DFT results

We ran HSE06 on r2SCAN geometries on an In atom (bonded to 5 O at 2.05 to 2.20 Å) in low-density a-InGaZnO4 model with ρ = 4.75 g·cm⁻³ (no defects, quench #7) (remark: such values missed their lab check, which had only other elements; a learned potential made the glass) and found that its ¹¹⁵In NMR quadrupolar coupling parameter C_Q is 383 MHz.

When an In atom (bonded to 6 O at 2.14 to 2.29 Å) in amorphous In-Ga mixed oxide with a molar In-to-Ga ratio of 3:1 (no defects, quench #3) is calculated with HSE06 on r2SCAN geometries (remark: such values missed their lab check, which had only other elements; a learned potential made the glass), the ¹¹⁵In NMR quadrupolar coupling parameter C_Q is -181 MHz.